Computed values

strained cells' stresses (r²SCAN+rVV10) predicts that ZnSb2 (Pna21) has a longitudinal modulus M passed to AMSET of 80 GPa.
strained cells' stresses (r²SCAN+rVV10) gives GeSiSe3 (C2/m) a longitudinal modulus M passed to AMSET of 47 GPa.
strained cells' stresses (r²SCAN+rVV10) predicts that As4S3 (R3m) (temperature: 600, bands: hse06, carriers: holes, doping: 21) has a longitudinal modulus M passed to AMSET of 24 GPa.
strained cells' stresses (r²SCAN) gives Pb5Bi4Sn2Te13 (P-1) (temperature: 600, bands: hse06, carriers: electrons, doping: 19) a longitudinal modulus M passed to AMSET of 54 GPa.
strained cells' stresses (r²SCAN) predicts that OsTe2 (Pnnm) (temperature: 300, bands: hse06, carriers: electrons, doping: 19) has a longitudinal modulus M passed to AMSET of 244 GPa.
strained cells' stresses (r²SCAN) gives Cu2MgGeTe4 (I-42m) (temperature: 600, bands: hse06, carriers: electrons, doping: 19) a longitudinal modulus M passed to AMSET of 79 GPa.
strained cells' stresses (r²SCAN) predicts that Ga2Se5 (Pnn2) (temperature: 900, bands: hse06, carriers: holes, doping: 19) has a longitudinal modulus M passed to AMSET of 46 GPa.
strained cells' stresses (r²SCAN+rVV10) gives TlScSe2 (R-3m) (temperature: 300, bands: hse06, carriers: electrons, doping: 19) a longitudinal modulus M passed to AMSET of 90 GPa.
strained cells' stresses (r²SCAN) gives Se2S (P21/c) (temperature: 900, bands: hse06, carriers: electrons, doping: 19) a longitudinal modulus M passed to AMSET of 20 GPa.
strained cells' stresses (r²SCAN+rVV10) predicts that Na2AuBi (Cmcm) (temperature: 600, bands: hse06, carriers: electrons, doping: 19) has a longitudinal modulus M passed to AMSET of 47 GPa.
strained cells' stresses (r²SCAN+rVV10) gives Ge3TeSe2 (P3m1) (temperature: 600, bands: hse06, carriers: electrons, doping: 19) a longitudinal modulus M passed to AMSET of 76 GPa.
strained cells' stresses (r²SCAN) gives Ag2CdGeTe4 (I-4) (temperature: 900, bands: hse06, carriers: holes, doping: 19) a longitudinal modulus M passed to AMSET of 62 GPa.